| formula | space group | system | theory | remark | result |
|---|---|---|---|---|---|
| an O vacancy near the interface of SiO2 on the polar faces of Al0.25Ga0.75N | - | 1.4 Å into the amorphous SiO2 from interface 1, the metal face, (0001), of Al0.25Ga0.75N against SiO2, at a site bonded to 1 Ga + 2 Si | DFT-HSE06 | one site in one model; one charge is only metastable; includes a wider rearrangement of the stack; not converged with the cell's size; this method missed its lab check | position of the vertical -1 → 0 level above the top of the valence band of Al0.25Ga0.75N 2.51 eV; Franck-Condon relaxation energy in charge state 0 after the vertical transition from -1 1.25 eV; configuration coordinate displacement ΔQ for the 0/-1 transition 4.3 amu^½ Å |
| HfZrO4 | P-1 | interstitial Cr, an ordered alloy | r2SCAN with HSE06 band edges | a lower state may be missing; less sure for a partly filled d or f shell; the host's gap may be too narrow | (2+/1+) charge transition level above the VBM 3.47 eV; (2+/1+) charge transition level below the CBM 1.90 eV |